{"compound": "otherwise clean Si0.5Ge0.5(001)-2×1, strained to the lattice of Si (−2.0%)", "system": "reaction SiCl3* → SiCl2* + Cl* (decomposition of an adsorbed fragment; the group's Cl moves to a surface Si atom that is two bonds from its site, and its Si atom bonds to a surface Ge atom that is two bonds from its site) at the two atoms of one dimer (Si-SiCl3 and Si-Cl), 2.36 nm² cell", "method": "RPBE//r2SCAN+rVV10", "remark": "not checked against measurements; a state with two lone dangling bonds may have a lower, spin-polarized form; one random arrangement of the alloy", "reaction energy ΔE [eV]": 0.30}
{"compound": "non-crystalline Ta₃N₅", "system": "one Ar atom, lowest-energy site in one cell, centered 2.61 Å from the nearest atom of the pristine glass, shortest contact Ar–N 2.70 Å", "method": "PBE0-D3(BJ) on r2SCAN+rVV10 geometries", "remark": "not checked against measurements; a learned potential made the glass; bonds of the glass change", "solution energy E_sol (gas-phase reference, negative = bound) [eV]": 1.14}
{"compound": "amorphous mixed oxide of indium, gallium and zinc in the atomic proportions 5:1:3", "system": "Ga atom (bonded to 4 O at 1.80 to 1.90 Å), melt-quench model no. 6, without defects", "method": "r2SCAN with semicore states", "remark": "such values missed their lab check; a learned potential made the glass", "⁷¹Ga QCC (C_Q) [MHz]": -21.9}
{"compound": "CH₃NC(CH₃)NCH* → CH₃NC(CH₃)NC* + H* on Co(0001)", "method": "RPBE//rev-vdW-DF2", "remark": "not checked against measurements", "ΔE_r (each adsorbed species calculated separately) [eV]": -0.34}
{"compound": "freestanding (101)-oriented tetragonal Hf₀.₅Zr₀.₅O₂ (P42/nmc) thin film with a thickness of 6 cation layers", "system": "indexed on a 3.6 × 3.6 × 5.2 Å cell, Hf and Zr in alternate planes, with 2 H2O taken up on each face, doped with 2 N for O and 1 O vacancy per 45 Å² cell, dopants in the second cation layer at the face with the higher vacuum level before doping", "method": "LDA on r2SCAN+rVV10 geometries", "remark": "the same calculation in r2SCAN+rVV10 missed its lab check; includes a lasting rearrangement of the host", "ΔE_seg referenced to the centre of the slab (negative favours segregation) [eV per N]": -0.013}
{"compound": "Mo substituting for Al at the Σ3 (111)[11̄0] symmetric tilt grain boundary in IrAl with the CsCl structure", "system": "0.62 nm² per solute atom", "method": "RPBE", "remark": "not checked against measurements", "impurity segregation energy at the most favourable site with respect to a substitutional lattice site in bulk IrAl (negative = exothermic) [eV]": -2.19}
{"compound": "gas-phase protolysis SiH3N(CH3)2 + CH3C(O)OH → SiH2(N(CH3)2)(OC(CH3)(O)) + H2", "method": "ωB97X-D3(BJ)", "298 K reaction entropy at 1 bar [J/(mol K)]": -57.5, "ΔZPE of reaction [kJ/mol]": -16.2}
{"compound": "the reaction HfCp(NH)Cl3* → HfCpCl3* + NH* on Hf/N-terminated HfN(100)", "method": "RPBE//rev-vdW-DF2", "remark": "this method puts whole depositions too far uphill", "ΔE_r (each adsorbed species calculated separately) [eV]": 1.66}
{"compound": "SiH2CH3 adsorbed on Si-terminated NiSi2(111) precovered with 1.7 PF3 per nm²", "system": "1.15 nm² cell", "method": "RPBE//rev-vdW-DF2", "remark": "the same calculation in rev-vdW-DF2 missed its lab check on clean surfaces; an adsorbed state may be short-lived", "formation energy (gas-phase references: CH₄, SiH₄, H₂) [eV]": -0.01, "weakening of adsorption relative to the clean surface (positive if weaker) [eV]": -0.08}
{"compound": "regular O atom near the interface of SiO2 on Si0.5Ge0.5(001) strained to Si", "system": "0.5 Å into the amorphous SiO2 from interface 1, total charge +1, reaction: H in a bond of the channel → H on the interface's O", "method": "HSE06", "remark": "one path at one site in one model; not checked against measurements", "back-reaction barrier, E_b,rev [eV]": 1.35}
{"compound": "diamond (C)", "system": "substitutional Mg, total magnetization (μB): 2 for q = 0, 1 for q = -1", "method": "HSE06", "remark": "such values missed their lab check", "reorganisation energy λ for q = 0, starting at the q = -1 equilibrium geometry [eV]": 0.13, "Huang–Rhys factor S for relaxation in charge state 0 from the geometry of charge state -1": 1.5, "1D effective phonon energy ħΩ, charge 0, 0/-1 CCD [meV]": 88, "reorganisation energy λ for q = -1, starting at the q = 0 equilibrium geometry [eV]": 0.12, "Huang–Rhys factor S for relaxation in charge state -1 from the geometry of charge state 0": 1.3, "1D effective phonon energy ħΩ, charge -1, 0/-1 CCD [meV]": 92}
{"compound": "gas-phase reaction AlMeCl2(NH2Me) → AlMeCl2 + MeNH2", "method": "a collision-limit estimate on CCSD(T)//PBE0-D3(BJ)", "remark": "not checked against measurements", "upper limit of log10 k∞ (k∞ in s⁻¹) at 200 °C": 2.2, "upper limit of log10 k∞ (k∞ in s⁻¹) at 300 °C": 5.0, "upper limit of log10 k∞ (k∞ in s⁻¹) at 400 °C": 7.0}
{"compound": "amorphous mixed oxide of indium, gallium and zinc in the atomic proportions 4:1:1", "system": "H atom (neighbours In at 1.86 Å (which has 4 O), In at 2.02 Å (5 O); nearest O at 2.47 and 2.57 Å) at interstitial H (charge -1; as H on metal; nearest metals In at 1.9 Å, In at 2.0 Å, In at 2.7 Å, In at 2.9 Å and In at 3.5 Å)", "method": "HSE06 on r2SCAN geometries", "remark": "such values missed their lab check, which had only other elements; a learned potential made the glass; usually not the lowest form at this charge", "²H quadrupole coupling constant C_Q [MHz]": 0.038, "asymmetry η_Q of the quadrupole coupling tensor": 0.80}
{"compound": "the aqueous conversion of [ScBr(H2O)5]²⁺ (octahedral, singlet) to [ScBr(H2O)7]²⁺ (square antiprismatic, singlet)", "system": "balanced by liquid water", "method": "r2SCAN-D4/SMD//B3LYP-D4 with no outer waters", "remark": "not checked against measurements", "standard Gibbs energy change at 25 °C [kJ/mol]": 9.9}
{"compound": "added bromine atom in amorphous WN", "system": "averaged over structural models, ZPE neglected", "method": "PBEsol on rescaled r2SCAN geometries", "remark": "not checked against measurements; a site's energy may be too low, if the glass itself settled; a most stable site has a host atom moved to another place, and a lower one may have been missed; the glass itself settled at a site, which makes this unsure; a learned potential made the glass", "absorption energy per atom at the most stable site relative to Br₂ gas [eV]": 0.23}
{"compound": "decomposition of Si₃H₈* into SiH₃SiH₂SiH₂* and H* over Si-terminated C54 TiSi₂(111) with N(CH₃)₂ preadsorbed at 3.7 × 10¹⁴ cm⁻²", "system": "periodic surface cell of 1.36 square nanometres", "method": "harmonic transition-state theory on rev-vdW-DF2", "remark": "this method missed its lab check on clean surfaces' barriers; the surface itself rearranges; the layer rearranges into a higher form than its reference, and a lower one may exist; any barrier to entering the layer is left out", "log10 of the reactive sticking coefficient at 300 °C, neglecting site blocking by the layer": -9.4}
{"compound": "CH₃CCH* dissociation to CH₃CC* and H* on the Al/Ni-terminated NiAl(110) surface at a preadsorbed Al(CH₃) coverage of 5.3 nm⁻²", "system": "periodic surface cell of 0.94 square nanometres", "method": "optB88-vdW//rev-vdW-DF2", "remark": "the same calculation in rev-vdW-DF2 missed its lab check on clean surfaces' barriers; the layer rearranges into a higher form than its reference, and a lower one may exist; any barrier to entering the layer is left out", "transition-state energy referenced to the vapour-phase reactant [eV]": 0.05}
{"compound": "gaseous Mo(MeCp)2", "system": "name: bis(methylcyclopentadienyl)molybdenum", "method": "binary-encounter-Bethe (BEB) theory on G0W0 levels//ωB97X-D3(BJ)", "remark": "not checked against measurements", "σ_ion (total, electron impact, 8 eV) [Å²]": 1.06, "σ_ion (total, electron impact, 10 eV) [Å²]": 3.08, "σ_ion (total, electron impact, 12 eV) [Å²]": 5.41, "σ_ion (total, electron impact, 15 eV) [Å²]": 9.88, "σ_ion (total, electron impact, 20 eV) [Å²]": 18.0, "σ_ion (total, electron impact, 30 eV) [Å²]": 29.0}
{"compound": "amorphous mixed oxide of indium, gallium and zinc in the atomic proportions 3:1:1", "system": "Zn atom (bonded to 4 O at 1.88 to 2.13 Å), melt-quench model no. 8, without defects", "method": "LAK on r2SCAN geometries", "remark": "such values missed their lab check; a learned potential made the glass; the sign means little, as η is near 1", "⁶⁷Zn quadrupolar coupling constant C_Q [MHz]": 27.2}
{"compound": "hydroxylated monoclinic HfO₂(1̄11) with terminal and bridging OH densities of 2.3 and 2.3 nm⁻² respectively", "system": "band of the O-H stretch of OH bonded to Hf (one mode per cell) at the reacting site before the step O-H* + O-Hf(OH)3* → (O)2Hf(OH)2* + H2O (earlier: HfCl4 binds at O-H and loses Cl as HCl, then H2O replaces the grafted group's Cl with OH, releasing HCl (three times)), slab model with a cell area of 1.3 nm²", "method": "PBEsol", "remark": "not checked against measurements", "infrared intensity I_⊥ (per cell, field perpendicular to the surface plane) [km/mol]": 130}
{"compound": "V_O in a-In-Ga-Mg-O (In:Ga:Mg = 1:1:1)", "system": "average over 4 sites, each O site surrounded by 3 In + 1 Mg", "method": "HSE06", "remark": "a learned potential made the glass; not checked against measurements; the RPA puts such levels lower in energy; at some sites another trap is over 1 eV lower", "(2+/0) charge transition level below the CBM [eV]": 0.34, "(+2/0) charge transition level below the conduction band minimum, after any downhill hop in each charge state [eV]": 0.36, "ε(+2/0) referenced downward from E_CBM, both charge states constrained to one site [eV]": 0.42}
{"compound": "the reaction C6H6* → cyclo[CCHCHCHCHCH]* + H* on Si-terminated Mo3Si(110) precovered with 17.7 Si per nm²", "system": "1.35 nm² cell", "method": "optB88-vdW//rev-vdW-DF2", "remark": "the same calculation in rev-vdW-DF2 missed its lab check on clean surfaces' barriers; the surface itself rearranges; the layer rearranges into a lower form than its reference; the search may have missed a lower arrangement of the layer", "E_a of the reverse step, with the products adsorbed apart as the reference [eV]": 1.22}
{"compound": "the reaction Ru(acac)2(CO)2* → Ru(acac)2(CO)* + CO* on Ru(0001) precovered with 5.0 CH3 per nm²", "system": "1.59 nm² cell, acac: acetylacetonate", "method": "harmonic transition-state theory on optB88-vdW//rev-vdW-DF2", "remark": "the same calculation in rev-vdW-DF2 missed its lab check on clean surfaces' barriers; may be too fast, as any rise to the separated fragments isn't counted", "log10 of the forward rate constant in s⁻¹ at 200 °C": 10.2, "log10 of the forward rate constant in s⁻¹ at 300 °C": 10.7, "log10 of the forward rate constant in s⁻¹ at 400 °C": 11.0}
{"compound": "4H-SiC", "space_group": "P6₃mc, No. 186", "system": "As-for-Si substitution paired with a H interstitial, quasi-cubic (k) Si site, total magnetic moment 0 μB for q = +2 and 1 μB for q = +1, metastable configuration for q = +2", "method": "HSE06", "remark": "one charge is never the lowest (negative U); the pair isn't bound at some charges", "(2+/+) charge transition level above the VBM [eV]": 1.71, "(2+/+) charge transition level below the CBM [eV]": 1.43}